Calculated properties

Crystal, Symmetry, Case, Functional, Remark, Result
V2CrB6, P6/mmm, -, DFT-r2SCAN, -, density of electronic states g(E) within roughly 0.2 eV on either side of the Fermi level 0.393 states/eV per atom; spin polarisation of the electronic states near the Fermi level -0.25 %; max. atomic spin moment m_s 1.774 μ_B
rhombohedral Sc4AgHg2In, R-3m, lattice parameters set to Sc4AgZn2In values, DFT-PBEsol, -, density of electronic states g(E) within roughly 0.2 eV on either side of the Fermi level 1.096 states/eV per atom
trigonal VTaSiC3, P3m1, "under uniaxial strain of +1% in the [1-100] direction, other dimensions fixed", DFT-PBEsol, -, density of electronic states g(E) within roughly 0.2 eV on either side of the Fermi level 0.464 states/eV per atom; strain energy per atom 1.222 meV/atom; uniaxial normal stress (compression negative) 3.445 GPa
tetragonal Sr2FeTaO6, P4/mmm, "(001) biaxial strain, ε = +2%", vdW-DF-cx, -, density of electronic states g(E) within roughly 0.2 eV on either side of the Fermi level 0.298 states/eV per atom; spin polarisation of the electronic states near the Fermi level -43.83 %; max. atomic spin moment m_s 3.182 μ_B
tetragonal PtVGeSi, P4mm, lattice parameters set to PtNiGeSi values, DFT-r2SCAN, -, density of electronic states g(E) within roughly 0.2 eV on either side of the Fermi level 0.652 states/eV per atom; Fermi velocity averaged over the Fermi surface 2.986 10⁵ m/s
monoclinic CoCu, C2, -, DFT-PBEsol, -, density of electronic states g(E) within roughly 0.2 eV on either side of the Fermi level 0.910 states/eV per atom; spin polarisation of the electronic states near the Fermi level -63.19 %; max. atomic spin moment m_s 1.621 μ_B
tetragonal Ca2ZrS2Se2, I4/mmm, 2 GPa, DFT (LDA), -, density of electronic states g(E) within roughly 0.2 eV on either side of the Fermi level 0.105 states/eV per atom
Mg4Au3Ga, R-3m, -, DFT-PBEsol, -, density of electronic states g(E) within roughly 0.2 eV on either side of the Fermi level 0.286 states/eV per atom
WCrNi, Imma, -2% biaxial strain in the (010) plane, DFT-PBEsol, -, density of electronic states g(E) within roughly 0.2 eV on either side of the Fermi level 1.090 states/eV per atom; strain energy per atom 14.59 meV/atom; mean in-plane stress (negative in compression) -9.707 GPa
orthorhombic Hf3Ir2PdZnIn2, Amm2, -, OFR2, -, density of electronic states g(E) within roughly 0.2 eV on either side of the Fermi level 0.575 states/eV per atom
cubic IrMn7, Fm-3m, -, WC, -, density of electronic states g(E) within roughly 0.2 eV on either side of the Fermi level 1.537 states/eV per atom; max. atomic spin moment m_s 0.001 μ_B
PdAu4Ag3, I4/mmm, -1.2% biaxial strain in the (001) plane, optB88-vdW, -, density of electronic states g(E) within roughly 0.2 eV on either side of the Fermi level 0.315 states/eV per atom
orthorhombic TaMo2Pt2Al4, C222, 4 GPa, optB86b-vdW, -, density of electronic states g(E) within roughly 0.2 eV on either side of the Fermi level 0.780 states/eV per atom
rhombohedral Mg4HgTe5, R-3m, 1 GPa, DFT-PBEsol, -, density of electronic states g(E) within roughly 0.2 eV on either side of the Fermi level 0.233 states/eV per atom
orthorhombic BaNiGe2, Cmcm, lattice parameters set to BaNiSn2 values, DFT-PBEsol, -, density of electronic states g(E) within roughly 0.2 eV on either side of the Fermi level 0.748 states/eV per atom; G_VRH 11.50 GPa; Young's modulus (Voigt–Reuss–Hill average) 29.58 GPa; Poisson's ratio (Hill) 0.285; isotropic aggregate V_P 2.615 km s⁻¹; polycrystalline transverse sound velocity 1.433 km s⁻¹
ZrPt4Au4, I4/mmm, -, WC, -, density of electronic states g(E) within roughly 0.2 eV on either side of the Fermi level 0.281 states/eV per atom
monoclinic TiW2NiSi4, Pm, uniaxial strain ∥ [010]: +1.2%, r²SCAN+rVV10, -, density of electronic states g(E) within roughly 0.2 eV on either side of the Fermi level 0.608 states/eV per atom; strain energy per atom 0.622 meV/atom; uniaxial normal stress (compression negative) 1.248 GPa
monoclinic Co4PdPt3, Cm, "+1.5% shear, axes [100] and [010]", DFT-PBEsol, -, density of electronic states g(E) within roughly 0.2 eV on either side of the Fermi level 0.949 states/eV per atom; spin polarisation of the electronic states near the Fermi level -70.09 %; max. atomic spin moment m_s 1.902 μ_B; shear component of the stress tensor 1.241 GPa
β-tungsten diphosphide, -, -, rSCAN, -, density of electronic states g(E) within roughly 0.2 eV on either side of the Fermi level 0.166 states/eV per atom
cubic TaGe, F-43m, -, DFT-HSE06, -, density of electronic states g(E) within roughly 0.2 eV on either side of the Fermi level 0.496 states/eV per atom; Fermi velocity averaged over the Fermi surface 5.743 10⁵ m/s
SrNbF6, Fm-3m, -3.6% uniaxial strain along [110], MS2, -, density of electronic states g(E) within roughly 0.2 eV on either side of the Fermi level 1.666 states/eV per atom; strain energy per atom 1.649 meV/atom; uniaxial normal stress (compression negative) -0.656 GPa
tetragonal W2CoNi4Cu, P4/mmm, -, TM, -, density of electronic states g(E) within roughly 0.2 eV on either side of the Fermi level 1.876 states/eV per atom
hexagonal InAl2C, P6_3/mmc, 4 GPa, DFT-r2SCAN, -, density of electronic states g(E) within roughly 0.2 eV on either side of the Fermi level 0.117 states/eV per atom
tetragonal U3Si2C2, I4/mmm, -, DFT-HSE06, doubtful: it relaxed to a cell whose proportions differ from the given one's by over 8%, density of electronic states g(E) within roughly 0.2 eV on either side of the Fermi level 0.434 states/eV per atom; spin polarisation of the electronic states near the Fermi level 0.73 %; max. atomic spin moment m_s 2.154 μ_B